First-principles data

We ran r2SCAN+rVV10//rev-vdW-DF2 on RuCl₄ adsorbed on Ru(0001) already carrying 7.9 CO adsorbates per square nanometre (1.02 nm² surface supercell) (remark: the same calculation in rev-vdW-DF2 missed its lab check on clean surfaces; it may split as it lands; may be bound too weakly, as this method favours another spin) and found that its change in E_ads with respect to the pristine surface (positive = less strongly bound) is 2.11 eV.

We ran optB88-vdW//rev-vdW-DF2 on CH₃CH(CH₃)OH on Ir(111) precovered with C5HF6O2 (hfac) at 1.9 per nm² (1.61 nm² cell, hfac: hexafluoroacetylacetonate) (remark: the same calculation in rev-vdW-DF2 missed its lab check on clean surfaces; the clean surface's cell may differ in width) and found that its change in E_ads with respect to the pristine surface (positive = less strongly bound) is -0.24 eV.

We ran optB88-vdW//rev-vdW-DF2 on NH₃ adsorbed on a (211) rhodium surface already carrying 1.7 acetylacetonate groups per square nanometer (1.78 nm² cell, acac: acetylacetonate) (remark: the same calculation in rev-vdW-DF2 missed its lab check on clean surfaces; the clean surface's cell may differ in width) and found that its change in E_ads with respect to the pristine surface (positive = less strongly bound) is -0.17 eV.

When cyclohexa-1,3-diene on Mo(110) bearing 10.7 preadsorbed CO per square nanometre (1.12 nm² cell, chd: 1,3-cyclohexadiene) is calculated with r2SCAN+rVV10//rev-vdW-DF2 (remark: the same calculation in rev-vdW-DF2 missed its lab check on clean surfaces; it binds differently on the clean surface), the change in E_ads with respect to the pristine surface (positive = less strongly bound) is 2.45 eV.